DFT results

| crystal | symmetry | theory | absorption of a small sphere in water (400 to 700 nm) [μm²/μm³] | absorption of a small sphere in water (700 to 1350 nm) [μm²/μm³] |
|---|---|---|---|---|
| Cu₂Ti₂Zn | I4/mmm, No. 139 | r²SCAN | 15 | 3.6 |
| IrSn₂Zr₆ | P6̄2m, No. 189 | r²SCAN | 16 | 5.1 |
| Ca₂CdIrN | P4/mmm, No. 123 | r²SCAN | 20 | 8.0 |
| Rh2GeP | P21/c | r²SCAN | 9.9 | 2.8 |
| CaPdSn2 | P21/m | r²SCAN | 20 | 8.5 |
| Nb2As | Pnma | r²SCAN | 14 | 4.6 |
| In₂Rh₃Sc₂ | R3̄m, No. 166 | r²SCAN | 18 | 6.6 |
| AgAu₃Ba₃ | Imm2, No. 44 | r²SCAN | 35 | 8.0 |
| AsSe₂SiZr₂ | P4̄m2, No. 115 | r2SCAN+rVV10 | 11 | 6.2 |
| La₃Pd₂Ru | P4/mmm, No. 123 | r²SCAN | 16 | 5.5 |
| Al₄Au₃La₂Sc | P4̄m2, No. 115 | r²SCAN | 20 | 5.8 |
| TiTaSnC | P-6m2 | r²SCAN | 14 | 6.4 |